First-principles data

When an O atom (neighbours In at 2.10 Å (which has 5 O), In at 2.12 Å (5 O), In at 2.13 Å (5 O); 2.85 Å from the defect) at an O vacancy (charge +2; the missing O was bonded to 1 In, 1 Ga and 1 Zn; nearest metals Zn at 2.3 Å, In at 2.6 Å, Ga at 2.7 Å, Zn at 3.2 Å and In at 3.4 Å) in amorphous InGaZnO4 (1 eV broadening, energy scale calibrated to ZnO's measured peak) is calculated with r²SCAN with half a core hole (remark: not checked against measurements; a learned potential made the glass), the absolute height of the 1st of 3 peaks in the oxygen K-edge absorption spectrum is 1.43 Mb, the maximum cross-section σ$_{max}$ of O K-edge absorption peak 2 of 3 is 0.61 Mb and the σ$_{peak}$ (O K-edge XAS, peak 3 of 3) is 0.58 Mb.